Computed values

- As2La2Pd [P6_3/mmc], neutral La-on-Pd antisite (LaPd), 30-atom supercell, referenced to the pure elements: r2SCAN meta-GGA formation energy 2.5 eV
- Mg4AgIn5 [P4/mmm]: r2SCAN meta-GGA lattice parameter a 3.206 Å, c 21.56 Å
- Mg2SeTe [I-42d]: PET-OMat-S (machine-learned potential) heat of formation -1.1 eV per atom
- Co2FeNi2Pt3 [P4mm]: r2SCAN meta-GGA N(E) within ~0.4 eV of EF 0.811 states/eV per atom, spin polarization ratio near the Fermi energy -62.48 %, largest on-site spin moment 3.062 μ_B